Computed values

When the transition state in the aqueous cleavage of the Ge-H bond of Ge(GeH3)2(SiH3)-H (a cluster model of SiGe) by HF2⁻ (3 further explicit waters, etchant at 1 mol/L, direct path with no adduct; at this point: Ge-F forms, Ge-H breaks and H transfer) is calculated with ωB97M-V/SMD//B3LYP-D4, the Ge-H Wiberg bond order (bond to the leaving group) is 0.35, the intrinsic atomic orbital charge on the central Ge is 0.28 e, the intrinsic atomic orbital charge on the leaving H is -0.27 e and the Ge-F Wiberg bond order (forming bond) is 0.34.

When Sb on Sn's site beside a vacancy of S in free-standing monolayer 1T-SnS2 is calculated with r2SCAN+rVV10 (remark: such values missed their lab check), the transition level above valence band (+2/+1) is -0.36 eV, the transition level below conduction band (+2/+1) is 2.31 eV, the transition level relative to the vacuum level (+2/+1) is -7.47 eV, the transition level above valence band (+1/0) is 1.45 eV, the transition level below conduction band (+1/0) is 0.51 eV and the transition level relative to the vacuum level (+1/0) is -5.67 eV.

When the gas-phase reaction IrH(CO)4 → IrH(CO)3 + CO is calculated with ωB97M-V//PBE0-D3(BJ) (remark: not checked against measurements), the reaction enthalpy at 298 K is 99.6 kJ/mol.

When the (110) facet of CoAl, Al/Co-terminated, with adsorbed OH (slab area 0.91 × 10⁻¹⁴ cm² per cell) is calculated with rev-vdW-DF2 (remark: the surface itself rearranges; lies above a mixture of thinner and denser layers in rev-vdW-DF2), the work function (11.0 per nm²) is 2.65 eV and the mean Bader charge per adsorbate (11.0 per nm²) is -0.84 e.

We ran ωB97M-V/SMD//B3LYP-D4 on HCl-mediated Ga–N bond scission in the GaN model cluster Ga(OH)₂(H₂O)-NHGa(OH)₂(H₂O) in water (1 M pre-complexed etchant, +3 explicit H2O, new metal-ligand bond forms first) (remark: this method missed its lab check; no saddle was found, so a constrained structure stands in for it; includes the metal's uptake of water; the metal may hold too few waters; forms with a further bridge, which can be much lower, were left out) and found that its electronic energy of the first transition state relative to the separated reactants (Ga-Cl forms) is -87.1 kJ/mol.

When the reaction Mo(CO)6 → Mo(CO)5* + CO at a full inhibitor layer of butyl(dimethylamino)dimethylsilane (bound by SiMe2(nBu)(NMe2) + H* → SiC6H15* + C2H7N; 2.7 per nm²), less one molecule per cell, on amorphous Al₂O₃ with 7.2 OH/nm² (1.11 nm² of surface per supercell) is calculated with rev-vdW-DF2//r2SCAN+rVV10 (remark: not checked against measurements; one patch of a glass that a learned potential made; the reference layer relaxed to a lower form; the slab has a lower form), the transition-state energy (relative to the separated reactants) is 1.42 eV, the activation barrier (from the adsorbed state) is 1.82 eV, the reaction energy (from the separated reactants to the adsorbed products) is 0.56 eV and the reaction energy (from the separated reactants to the separated products) is 0.70 eV.

We ran HSE06+rVV10 on r2SCAN+rVV10 geometries on one Zn atom on free-standing monolayer h-BN with a four-atom hole (one B and its three neighbours) (remark: not checked against measurements) and found that its barrier to pass through the sheet from where it lands is 2.06 eV.

When oxygen interstitial defect in a-Ga-Zn-O, Ga/Zn = 1/5 (charge -2, as an oxide ion, with O bonded to Ga at 1.94 Å, Zn at 1.96 Å, Ga at 1.99 Å, Zn at 2.08 Å) is calculated with r2SCAN (remark: a learned potential made the glass), the highest harmonic wavenumber of the defect's atoms, with the host held is 581 cm-1 and the Bader charge of that O is -1.33 e.

We ran r2SCAN+rVV10//rev-vdW-DF2 on layer of Br adatoms on the Al-terminated (110) surface of Al₃Ta (slab area 1.4 × 10⁻¹⁴ cm² per cell) (remark: not checked against measurements; lies above a mixture of thinner and denser layers in rev-vdW-DF2) and found that its mean formation energy per adsorbate (5.7 per nm², against Br2(g)) is -2.02 eV.

We ran HISS on an O vacancy near the interface of amorphous SiO2 on amorphous InGaZnO4 (0.8 Å into the amorphous InGaZnO4 from interface 1, at a site bonded to 1 Ga + 1 In + 1 Si, Fermi level at the VBM of amorphous InGaZnO4, against O2 molecules) (remark: one site in one model; a lower structure may be missing; not checked against measurements) and found that its formation energy (charge +2) is -2.42 eV.

We ran ωB97M-V//ωB97X-D3(BJ) on the gas-phase dissociation InMe2(OSiMe3) → InMe(OSiMe3) + CH3 (remark: not checked against measurements) and found that its bond dissociation energy at 0 K is 2.69 eV.

We ran RPBE//rev-vdW-DF2 on the (011) surface of TiSi2 in Fddd (outer planes as cut: Si2/Si2/Ti2/Si2 at depths of 0.0/1.0/2.0/3.0 Å, axes: 4.8 × 8.3 × 8.5 Å) (remark: not checked against measurements) and found that its surface energy (at mid-range chemical potentials) is 1.76 J/m².

We ran r2SCAN+rVV10 on bis(tert-butylimido)bis(dimethylamido)molybdenum adsorbed on a full inhibitor layer of butylphosphonic acid (bound by BuPO3H2 → PC4H10O3* + ½ H2; 5.6 per nm²), less one molecule per cell, on clean (100) surface of TiN (1.78 nm² of surface per supercell) and found that its shortest distance from the molecule's H to an inhibitor's H is 2.30 Å, its height of the precursor's Mo above the undisturbed layer's top heavy atom is 3.5 Å and its net Bader charge of the adsorbed molecule is 0.01 e.

We ran RPBE//rev-vdW-DF2 on the reaction Si2H6* → SiH3SiH2* + H* on Ru/Si-terminated CsCl-type RuSi(110) (remark: not checked against measurements; an adsorbate has partly split; a bond is so stretched that an adsorbate may be little more than its pieces) and found that its reaction energy (each species adsorbed separately) is 0.14 eV.

When an F atom (bonded to Si of the surface; one of 2 alike) of reacted NF3 (split into FN (on Si) and 2 × F (on Si)) on H/Si(100)-(2×1) (1 ML, one H per dimer atom) (adsorbed at an areal density of 0.85/nm²) is calculated with r2SCAN+rVV10 (remark: other products may be lower), the bond length F-Si (to the surface) is 1.59 Å and the height above the adsorbate-free surface's top heavy atom is 2.5 Å.

We ran PBEsol on a (001) superlattice of rock-salt MgO and BeO (7 and 1 cation planes in turn, stress-free, space group P21, pseudocubic axes a ≤ b) (remark: the same calculation in r2SCAN+rVV10 missed its lab check; functionals give different space groups) and found that its soft-mode frequency along a is 386 cm-1, its soft-mode frequency along b is 383 cm-1, its soft-mode frequency along c is 246 cm-1, its soft-mode share of the ionic permittivity along a is 0.71, its soft-mode share of the ionic permittivity along b is 0.68 and its soft-mode share of the ionic permittivity along c is 0.30.

When near-interfacial V_O defect with one N atom added, a-Al₂O₃ on a-InGaZn₄O₇ (in the amorphous Al₂O₃, 0.1 Å away from interface 1) is calculated with r2SCAN (remark: one site in one model; shallow levels aren't counted; includes a wider rearrangement of the stack), the stable charge with the Fermi level at the VBM of amorphous InGaZn4O7 is 2 e and the stable charge with the Fermi level at the CBM of amorphous InGaZn4O7 is -1 e.

We ran r2SCAN+rVV10 on a (001)-oriented TiO₂/SiO₂ superlattice in the rutile structure (3 and 3 cation planes in turn, stress-free, space group Amm2) (remark: not checked against measurements) and found that its share of O in the valence band edge is 0.99, its share of Ti in the conduction band edge is 0.89 and its share of O in the conduction band edge is 0.10.

When the tungsten–lead neutral-atom pair in isolation (projectile: Pb, target: W at rest, energy: lab frame, scattering: classical, potential: repulsive part, state: lowest found) is calculated with scalar-relativistic r2SCAN (remark: not checked against measurements), the nuclear stopping cross section (at 213 eV) is 637 eV Å², the nuclear stopping cross section (at 638 eV) is 1250 eV Å², the nuclear stopping cross section (at 2127 eV) is 2440 eV Å² and the nuclear stopping cross section (at 6381 eV) is 4260 eV Å².

We ran r2SCAN on lithium at an interstitial site in CuAu-ordered Ga₀.₅Al₀.₅As in P4̄m2 (alloy with an ordered atomic arrangement) and found that its Bader charge of the Li atom (defect charge +1) is 0.87 e.

When O-atom loss on electron ionization of gaseous ZrOCl₂ (products: ZrCl₂⁺ + O + 2 e⁻) is calculated with PBE0-D3(BJ)//ωB97X-D3(BJ) (remark: not checked against measurements), the thermochemical threshold energy at 0 K is 14.60 eV.

We ran optB88-vdW//rev-vdW-DF2 on the reaction Rh(hfac)(CO)2(g) + 7/4 O2(g) → Rh(s) + 5/2 CF2O(g) + 1/2 CO2(g) + 4 CO(g) + HF(g) (hfac: hexafluoroacetylacetonate) (remark: this method missed its lab check, putting depositions too far uphill) and found that its electronic reaction energy is -3.76 eV, its reaction free energy with each gas at 1 bar (200 °C) is -8.06 eV, its reaction free energy with each gas at 1 bar (300 °C) is -8.88 eV and its reaction free energy with each gas at 1 bar (400 °C) is -9.70 eV.

We ran DD-PBE0 on HSE06 geometries on Mg on Zn's site next to a vacancy of Zn in wurtzite ZnO in P63mc (charge 0, spin 1, about C1 symmetry, nucleus: Zn with 4 O at 1.94 to 2.01 Å, 2.01 Å from the atom with the most spin) (remark: the isotropic part lacks core polarization) and found that its isotropic ⁶⁷Zn hyperfine coupling a is -9.56 MHz and its axial ⁶⁷Zn hyperfine coupling b (A∥ = a + 2b) is -0.94 MHz.

When the aqueous cleavage of the Si-O bond of Si(CH=CH2)(OH)2-OSiH3 (a cluster model of a low-k film or a silane's monolayer) by water (helped by H3PO4) (3 further explicit waters, etchant at 1 mol/L, associative path) is calculated with ωB97M-V/SMD//B3LYP-D4 (remark: this method missed its lab check; the change with temperature is unreliable), the Gibbs energy barrier at 80 °C (largest rise from the reactants or any minimum reached first) is 103.8 kJ/mol, the log10 of the Eyring rate per bond in s⁻¹ (80 °C, 1 mol/L of etchant) is -2.5, the Gibbs energy barrier at 160 °C (largest rise from the reactants or any minimum reached first) is 123.4 kJ/mol and the log10 of the Eyring rate per bond in s⁻¹ (160 °C, 1 mol/L of etchant) is -1.9.